trigonal Ni<sub>2</sub>Ag<sub>2</sub>In<sub>5</sub>Bi (11-20) [P3m1], 9.0 Å film; r²SCAN; density of states within about 0.2 eV of the Fermi level: 0.436 states/eV per atom